Calculated properties

When Co substituting for Ir in NbIr3 [Pm-3m] (8.33% Co) is calculated with HSE06, the electronic density of states near the Fermi level (within about 0.4 eV) is 0.259 states/eV per atom.
When the (001) face of Co-Pt compound CoPt [P4/nmm] (slab thickness = 21.7 Å) is calculated with HSE06 (remark: doubtful: the cells may be in different spin or electronic states, so their differences needn't come from the stated change), the total magnetic moment per atom is 1.18 μ_B/atom.
When the (100) surface of MgNb2Ir2 [P4/mbm] (15.3 Å film) is calculated with PBEsol, the surface formation energy is 2.70 J/m^2.
We ran r²SCAN on Si8C6SnGe [Pm] and found that its formation energy is 0.17 eV atom⁻¹.